DFT results

formula, space group, system, method, elastic Debye temperature θ_D [K]
NaNi2In2, C2/m, -, HSE, 224.1
Ni3Ag3Ga2, Pmmm, constrained to the Ni3Cu3Ga2 lattice, HSE, 426.9
Ti2BAs, Cmcm, -, GGA-PBEsol, 595.8
IrSnTe4, P2/m, -, r2SCAN+D3(BJ), 202.7
Ni2SnSb, P-6m2, -, GGA-PBEsol, 333.8
KTlBr2, R-3m, -, LDA, 136.6
LaRuSnSi, P2_1/m, constrained to the LaRuGeSi lattice, r²SCAN, 356.4
Ba5Hg, C2/m, -, HSE, 109.6
YS2, C2/m, on the lattice of LuS2, HSE, 356.6
Ag2CdBr2I2, P1, -, HSE, 100.4
ZnAl2SnO6, R3, "77% unlike-species pairs, R3 ordering", SevenNet-l3i5 (machine-learned potential), 592.3
W2Ru5Al, Amm2, -, r²SCAN, 379.2